Calculated properties

Q: What does r²SCAN+rVV10 give for the reaction Hf(MeCp)2Me(OMe) → Hf(MeCp)2(OMe)* + Me* (opening one of the surface's Si-Si bonds; Hf(MeCp)2Me(OMe) = methoxo(methyl)bis(methylcyclopentadienyl)hafnium) on Si(100)-(2×1), with one H on each dimer atom (1.18 nm² cell) (remark: not checked against measurements)?
A: The reaction energy with the products still adsorbed, referenced to the separated reactants is -0.61 eV.

Task: estimate the HSE06-D3(BJ)//r²SCAN+rVV10 with a ωB97M-V cluster correction result for the etch step (*Ge)2GeCl2 → the surface without it + GeCl2(g) (GeCl2 leaving; once the site has reacted with 1 HCl) on (2×1)-reconstructed Ge(100) carrying one Cl on every dimer atom (1.28 nm² cell) (remark: r2SCAN+rVV10 missed its lab check on desorption; includes the strain of a crowded layer).
Answer: ΔE_rxn (to separated products) 2.09 eV and energy change on desorption of the gaseous product 0.71 eV

Q: What does optB88-vdW//r²SCAN+rVV10 give for the reaction N-H* + Mo(MeCp)(CO)2(NO) → N-Mo(CO)2(NO)* + MeCpH (Mo(MeCp)(CO)2(NO) = dicarbonyl(methylcyclopentadienyl)(nitrosyl)molybdenum) at a full inhibitor layer of acetylacetone (enol) (bound by Hacac + NH2* → C5H7O2* + NH3; 3.4 per nm²), less one molecule per cell, on amorphous Si₃N₄ film surface with NH₂ and NH site densities of 4.3 and 4.3 nm⁻², respectively (1.16 nm² cell) (remark: not checked against measurements; its edge-sharing tetrahedra may be unusually reactive; one patch of a glass that a learned potential made; the slab has a lower form)?
A: The reaction energy with the products still adsorbed, referenced to the separated reactants is 0.95 eV.

Task: estimate the optB88-vdW//rev-vdW-DF2 result for the elementary step Mo(acac)2* + H* → Mo(acac)* + acacH* over Mo(110) (Hacac: acetylacetone (enol), acac: acetylacetonate) (remark: this method puts whole depositions too far uphill).
Answer: energy change of the surface reaction, each species adsorbed on its own 1.48 eV